antiperovskite Mn3GaC (spin-unpolarized) was studied in DFT (r2SCAN), where its density of states within about 0.4 eV of the Fermi level equals 1.404 states/eV per atom.
Within DFT (r2SCAN), monoclinic Ge9Sn2Si (Cm) is found to have a density of states within about 0.4 eV of the Fermi level of 0.028 states/eV per atom.